DFT results

Task: estimate the r2SCAN+rVV10//rev-vdW-DF2 result for the surface reaction cyclo[C(CCH₂)CHCH(O)CHCH](ads) → cyclo[C(CCH)CHCH(O)CHCH](ads) + H(ads) on Ru(101̄1) (remark: the same calculation in rev-vdW-DF2 missed its lab check).
Answer: reaction barrier measured from the adsorbed reactant 0.44 eV

Q: What does rev-vdW-DF2 give for the reaction Ir(CH3C(O)CC(CH3)O)(acac)2* → Ir(acac)2* + CH3C(O)CC(CH3)O* on Ir(211) (acac: acetylacetonate) (remark: this method missed its lab check; the barrier may be too low, as DFT didn't follow the whole path)?
A: The reaction barrier measured from the adsorbed reactant is 0.33 eV.

Q: What does RPBE//rev-vdW-DF2 give for MoI₂* dissociation to MoI* + I* on N/Mo(110) with 10.7 N atoms/nm² (1.12 nm² of surface per periodic cell) (remark: the surface itself rearranges; the layer has a lower arrangement that the search missed; the barrier may be too high, as the path starts above the reactants' lowest state; the layer rearranges into a higher form than its reference, and a lower one may exist)?
A: The reaction barrier measured from the adsorbed reactant is 2.18 eV.

Q: What does r2SCAN+rVV10//rev-vdW-DF2 give for the reaction AlFI3* → AlI3* + F* on Al-terminated γ-TiAl(110) (remark: the same calculation in rev-vdW-DF2 missed its lab check; the path may rise further; only an estimate, as no saddle converged; the slab's lower magnetic state isn't used; a reactant or product has no intact minimum; further bonds break past the saddle)?
A: The reaction barrier measured from the adsorbed reactant is 0.95 eV.

Q: What does RPBE//rev-vdW-DF2 give for Si₂H₆* → 2 SiH₃* on Cl-precovered Rh(111) (6.0 Cl/nm²) (1.01 nm² of surface per periodic cell) (remark: it may split as it lands; the path may rise further; only an estimate, as no saddle converged; further bonds break past the saddle; the reactant is unbound in this method, so this means little; the top lies below the separated reactants or products)?
A: The reaction barrier measured from the adsorbed reactant is -0.01 eV.

Task: estimate the optB88-vdW//rev-vdW-DF2 result for O₂(ads) → 2 O(ads) on mixed-terminated (Co/Si) CoSi(100) (remark: the same calculation in rev-vdW-DF2 missed its lab check; it probably has a faster way to split).
Answer: reaction barrier measured from the adsorbed reactant 0.09 eV and Ea,app (from the gas-phase reactant) -2.31 eV